Calculated properties

Crystal	Space group	Case	Method	Result
tetragonal Ru2GaB2	I4/mmm	99Ru Mössbauer spectroscopy	r²SCAN	chemical isomer shift of Ru relative to ruthenium metal -0.23 mm/s; Ru Mössbauer quadrupole coupling constant e²qQ -0.57 mm/s; principal EFG component V_zz at the Ru site -7.40 ×10²¹ V/m²; asymmetry parameter of the electric field gradient at Ru 0.00
rhombohedral NaSr3RhO6	R-3c	-	r²SCAN	K/G 1.97; longitudinal speed of sound 5.74 km s⁻¹; S-wave velocity V_S 3.16 km s⁻¹; average sound velocity 3.52 km s⁻¹; T_Debye 435 K; amorphous limit of the lattice thermal conductivity 1.2 W/(m K)
rhombohedral CsCoRu2O8	R-3	-	HSE	calculated band-gap energy 0.0 eV
monoclinic Ca2MnSi2	C2/m	-	r²SCAN	Bader volume averaged over Ca sites 14.6 Å³; Bader volume averaged over Mn sites 17.4 Å³; Bader volume averaged over Si sites 30.7 Å³
orthorhombic Ni5Ge	Cmme	-	r²SCAN	net magnetic moment μ 0.0 μB/atom
KBa2Ga2F11	I4/mmm	-	HSE	calculated band-gap energy 8.7 eV
monoclinic K2LaP2S7	P21/c	-	r2SCAN+rVV10	shortest P–S bond length 2.00 Å; shortest La–S bond length 2.91 Å; shortest K–S bond length 3.20 Å
monoclinic EuAgP4O12	P21/c	-	r²SCAN	net magnetic moment μ 0.3 μB/atom